* In6PNAs4 in Pmm2, under biaxial strain of +2.4% in the (001) plane, other dimensions fixed: PET-OMat-S (machine-learned potential) ΔE vs. the undeformed cell 11.01 meV per atom, mean in-plane normal stress in the tension-positive convention 2.631 GPa
* SnMgO2 in Imma, uniaxial strain ε = +1.5% along [010]: PBE+D3(BJ) ΔE vs. the undeformed cell 2.378 meV per atom, uniaxial stress (tension positive) 3.087 GPa
* Al5Cu2NiRh2 in C2/m, uniaxial strain ε = +0.8% along [010]: SevenNet-0 (machine-learned potential) ΔE vs. the undeformed cell 0.308 meV per atom, uniaxial stress (tension positive) 0.863 GPa
* perovskite SnBaO3, ε = +1% along [111], all other strain components zero: rigid-ion Morse (force field) ΔE vs. the undeformed cell 1.224 meV per atom, uniaxial stress (tension positive) 2.771 GPa
* MoNb in Cmmm, sheared by +0.75% between the [010] and [100] axes: PET-OMAD-S (machine-learned potential) ΔE vs. the undeformed cell 0.128 meV per atom, shear stress component 0.312 GPa
* Zr2Hf2Si3Ge in Pm, +2.4% (001) biaxial strain: PET-MAD-S 1.6 (machine-learned potential) ΔE vs. the undeformed cell 14.34 meV per atom, mean in-plane normal stress in the tension-positive convention 5.259 GPa
* AlGaAsSb in R3m, +2% (0001) biaxial strain: PBE+D3(BJ) ΔE vs. the undeformed cell 8.390 meV per atom, mean in-plane normal stress in the tension-positive convention 2.558 GPa
* rock-salt SnTe in Fm-3m, under biaxial strain of +3% in the (001) plane, other dimensions fixed: PBEsol ΔE vs. the undeformed cell 21.82 meV per atom, mean in-plane normal stress in the tension-positive convention 3.454 GPa
* SnZn2SiO6 in R3, sheared by +3.38% between the [0001] and [1-100] axes: optB88-vdW ΔE vs. the undeformed cell 2.359 meV per atom, shear stress component 2.911 GPa
* Zn3HgS2Te2 in P3m1, under biaxial strain of -3% in the (0001) plane, other dimensions fixed: Stillinger-Weber (force field) ΔE vs. the undeformed cell 35.07 meV per atom, mean in-plane normal stress in the tension-positive convention -8.318 GPa
* InGaZnO4 in R3m, -1.5% uniaxial strain along [0001], other dimensions held: PBEsol ΔE vs. the undeformed cell 2.356 meV per atom, uniaxial stress (tension positive) -3.991 GPa
* rock-salt CaSe in Fm-3m, +1.12% shear strain between [001] and [110]: MACE-MPA-0 (machine-learned potential) ΔE vs. the undeformed cell 0.295 meV per atom, shear stress component 0.316 GPa